formula	space group	system	theory	remark	result	experimental value
Cd1 In1 N1 O1	Pmc2₁	-	r²SCAN	-	lowest zone-center optical phonon frequency (negative if imaginary) 60.58 cm^-1	-
lanthanum titanium magnesium carbide (LaTi₂MgC)	P4/mmm	-	HSE	-	heat of formation -0.01 eV per atom	-
iridium nitride (Ir₄N)	Pm-3m	-	SevenNet-l3i5 (machine-learned potential)	-	lowest zone-center optical phonon frequency (negative if imaginary) -57.83 cm^-1	-
strontium chromium niobium oxide (Sr₂CrNbO₆)	C2/m	at 6 GPa	MACE-MPA-0 (machine-learned potential)	not the ground state; without LO-TO splitting	top zone-centre optical mode 829 cm^-1	-
YAgS2	P-421m	-	HSE12s	-	elastic stiffness constant C33 101.4 GPa; elastic stiffness constant C44 32.46 GPa; Poisson's ratio (Hill) 0.294; isotropic aggregate V_P 4.802 km s⁻¹; polycrystalline transverse sound velocity 2.592 km s⁻¹; Debye temperature Θ_D from the average sound velocity 307.6 K	-
LaRu2GeP	I4mm	-	PET-OMat-S (machine-learned potential)	-	atomic volume 18.1 A^3/atom	-
Al1 Cu1 In1 Li1 Te4	I-4	+3% uniaxial strain along [110]	PET-MAD-S 1.6 (machine-learned potential)	-	atomic volume 30.3 A^3/atom	-
As1 In3 P2 Te3 Zn3	Cm	-	GGA-PBEsol	-	isotropic aggregate V_P 4.096 km s⁻¹; polycrystalline transverse sound velocity 2.201 km s⁻¹; Debye temperature Θ_D from the average sound velocity 243.7 K	-
intermetallic Ti₄IrAu	P4/mmm	-	vdW-DF2	-	heat of formation -0.53 eV per atom	-
TiW4	R-3m	-	PET-OMat-S (machine-learned potential)	-	elastic stiffness constant C44 92.81 GPa; Poisson's ratio (Hill) 0.343; isotropic aggregate V_P 4.777 km s⁻¹; polycrystalline transverse sound velocity 2.334 km s⁻¹; Debye temperature Θ_D from the average sound velocity 309.2 K	-
stannite Zn2CuInS4	I-42m	-	r2SCAN+D3(BJ)-ATM	-	atomic volume 20.1 A^3/atom	-
Pb1 Se1 Sn4 Te4	I4mm	-	HISS	-	theoretical band-gap energy 0.42 eV	-
InGa3P2Sb2	Amm2	-	HSE	-	atomic volume 25.8 A^3/atom	-
silver copper antimonide (AgCuSb)	F-43m	-	GGA-PBEsol	-	N(E) within ~0.2 eV of E_F 0.350 states/eV per atom; Fermi-surface average of v_F 9.509 10⁵ m/s	-
moganite (SiO₂)	-	-1.5% biaxial strain in the (100) plane	HSE12s	-	theoretical band-gap energy 8.16 eV	unstrained SiO2 (hexagonal, P3121): band gap 8.9 eV (direct)
vanadium oxide (VO₃)	P6₃22	-	LDA+U	-	theoretical band-gap energy 0.00 eV	-
intermetallic HfAgZn	P4/nmm	-	GGA-PBEsol	-	incompressibility 117 GPa	-
platinum telluride (PtTe₅)	P2/m	-	HSE	-	N(E) within ~0.2 eV of E_F 0.112 states/eV per atom; Voigt–Reuss–Hill shear modulus 25.63 GPa; VRH-averaged elastic modulus E 62.83 GPa; Poisson's ratio (Hill) 0.225; isotropic aggregate V_P 3.049 km s⁻¹; polycrystalline transverse sound velocity 1.815 km s⁻¹	-
Mg2Zn2S3Te	P3m1	-	r²SCAN	-	electron effective mass m* 0.21 m₀	-
strontium magnesium telluride (Sr₄MgTe₅)	R-3m	-	r²SCAN	-	hole effective mass (harmonic mean over directions) 0.445 m₀	-
In3 S3 Sb1	Cm	-	r²SCAN	-	heat of formation -0.54 eV per atom	-
magnesium cadmium tin arsenide (MgCdSn₂As₄)	I-4	-	HLE16	-	hole effective mass (harmonic mean over directions) 0.141 m₀	-
Nb1 Pt2 S6 Se2 Ta1	Cm	-3% biaxial strain in the (001) plane	GFN1-xTB (tight binding)	-	theoretical band-gap energy 0.00 eV	-
MgZnCl4	I-4	-	HSE	-	theoretical band-gap energy 6.27 eV	-